Computed values

Na2PdRh2Se6 (space group C2/m)
functional: r²SCAN
field gradient Vzz (Na): -0.27 ×10²¹ V/m²
field gradient's asymmetry (Na): 0.24
quadrupole coupling size (Na): 0.670 MHz
highest NQR line (Na): 0.338 MHz
field gradient Vzz (Rh): 3.14 ×10²¹ V/m²
field gradient's asymmetry (Rh): 0.37

monoclinic Na<sub>2</sub>Cu<sub>2</sub>MgSe<sub>4</sub> (space group C2/m)
functional: HSE06
calculated band gap: 0.00 eV

monoclinic Ag<sub>3</sub>InF<sub>7</sub> (space group Cm)
functional: r²SCAN
mean Bader charge (Ag): 0.98 e
mean Bader charge (In): 2.20 e
mean Bader charge (F): -0.73 e

triclinic C<sub>16</sub>H<sub>20</sub>FeLiN (space group P-1)
functional: r2SCAN+rVV10
mean Bader basin volume (Li): 3.3 Å³
mean Bader basin volume (Fe): 10.2 Å³
mean Bader basin volume (C): 9.7 Å³
mean Bader basin volume (N): 10.7 Å³
mean Bader basin volume (H): 6.8 Å³

Ba7H12Br2 (space group P-6)
functional: r2SCAN shifted to the HSE06 gap
onset of direct absorption at 1 per μm: 4.45 eV
calculated onset above band gap: 0.06 eV
onset of direct absorption at 10 per μm: 4.85 eV
direct absorption at 589 nm: 0.00 per μm
efficiency of an ideal solar cell 0.5 μm thick by direct absorption: 0.0 %

orthorhombic MnAu<sub>5</sub> (space group Cmmm)
functional: r²SCAN
nearest neighbours (Au–Au): 2.86 Å
nearest neighbours (Mn–Au): 2.86 Å

tetragonal HfPd<sub>9</sub>Ag<sub>2</sub> (space group P4/mmm)
functional: r²SCAN
reflectance (450 nm): 59 %
reflectance (550 nm): 55 %
reflectance (633 nm): 60 %
reflectance (650 nm): 60 %

orthorhombic Ba<sub>8</sub>Bi<sub>3</sub>Sb<sub>2</sub> (space group Cmmm)
functional: r2SCAN+rVV10
field gradient Vzz (Sb): -4.85 ×10²¹ V/m²
field gradient's asymmetry (Sb): 0.32
quadrupole coupling size (Sb): 63.7 MHz
highest NQR line (Sb): 18.7 MHz